Calculated properties

Calculations on N substituting for O in a stack of amorphous SiO2 sandwiched between Ru(0001) electrodes, with 1.1 nm⁻² of excess O (interface #1, 6.9 Å from the electrode's outermost atomic layer, in amorphous SiO2, CN = 2 (Si), 10.5×10¹³/cm²) with HSE06 (remark: one site in one model; includes a false magnetism of the electrode) yield a nearest-neighbor distance of the N atom, to Si of 1.63 Å.

With r²SCAN, we obtain for N substituting for O in a stack of amorphous SiO2 sandwiched between TiN(001) electrodes, with 1.7 nm⁻² of excess O (interface #1, 9.7 Å from the electrode's outermost atomic layer, in amorphous SiO2, CN = 2 (Si), 8.6×10¹³/cm²) (remark: one site in one model) a nearest-neighbor distance of the N atom, to Si of 1.64 Å.